Calculated properties

crystal; system; theory; result
first intermediate in the aqueous cleavage of the Si-O bond of SiF3-OHf(OH)3 (a cluster model of a silicate of Hf) by F⁻; "3 further explicit waters, etchant at 1 mol/L, associative path; at this point: adduct"; B3LYP-D4/C-PCM; Si–O distance to the leaving group 1.613 Å
the third transition state in the aqueous cleavage of the Si-O bond of Si(OH)3-OH by water (helped by HF); "3 further explicit waters, etchant at 1 mol/L, associative path; at this point: H transfer"; B3LYP-D4/C-PCM; "Si–O distance to the leaving group 1.818 Å; abs(ν_imag) 362 1/cm"